Simulation summary

ordered CdSe0.5Te0.5 (No. 166), +2.4% biaxial strain parallel to (0001)
functional: PET-MAD-S 1.6 (machine-learned potential)
ΔE vs. the undeformed cell: 8.251 meV per atom
average of the two in-plane principal stresses (tension taken as positive): 2.107 GPa

Ta2W3 (No. 69), +1% [100] uniaxial strain
functional: EAM (force field)
ΔE vs. the undeformed cell: 1.344 meV per atom
uniaxial stress (+ tensile, − compressive): 2.585 GPa

half-Heusler YPtBi, -2% [111] uniaxial strain
functional: PBE
ΔE vs. the undeformed cell: 3.350 meV per atom
uniaxial stress (+ tensile, − compressive): -2.168 GPa

bunsenite (NiO), -3% biaxial strain parallel to (110)
functional: rigid-ion Morse (force field)
ΔE vs. the undeformed cell: 21.38 meV per atom
average of the two in-plane principal stresses (tension taken as positive): -12.96 GPa

zinc-blende GeC (F-43m), +3% biaxial strain in the (001) plane, other dimensions held
functional: PET-OMat-S (machine-learned potential)
ΔE vs. the undeformed cell: 24.89 meV per atom
average of the two in-plane principal stresses (tension taken as positive): 10.23 GPa

HfPtSe2Te2, 2D form, +0.75% in-plane biaxial strain
functional: LDA
ΔE vs. the undeformed cell: 1.055 meV per atom
average in-plane stress (tensile positive): 0.599 N/m

delta-Ni2Si, -3% biaxial strain parallel to (001)
functional: PET-MAD-S 1.6 (machine-learned potential)
ΔE vs. the undeformed cell: 19.79 meV per atom
average of the two in-plane principal stresses (tension taken as positive): -10.56 GPa

KAlMo2O8 (P-3m1), +2.4% biaxial strain in the (0001) plane
functional: PET-OMat-S (machine-learned potential)
ΔE vs. the undeformed cell: 9.064 meV per atom
average of the two in-plane principal stresses (tension taken as positive): 3.569 GPa

Li4TaBiV2O12 (No. 146), +1.6% biaxial strain parallel to (0001)
functional: PBEsol
ΔE vs. the undeformed cell: 3.277 meV per atom
average of the two in-plane principal stresses (tension taken as positive): 3.221 GPa

rhombohedral GeTe, -1.5% biaxial strain parallel to (0001)
functional: PET-OMat-S (machine-learned potential)
ΔE vs. the undeformed cell: 2.465 meV per atom
average of the two in-plane principal stresses (tension taken as positive): -0.926 GPa

ordered Sn0.5Si0.5O2 (No. 65), +2.4% (010) biaxial strain, out-of-plane dimension fixed
functional: PBEsol
ΔE vs. the undeformed cell: 24.04 meV per atom
average of the two in-plane principal stresses (tension taken as positive): 15.54 GPa

TiNbAl6 (No. 65), -0.5% [100] uniaxial strain
functional: PET-OMat-S (machine-learned potential)
ΔE vs. the undeformed cell: 0.310 meV per atom
uniaxial stress (+ tensile, − compressive): -1.256 GPa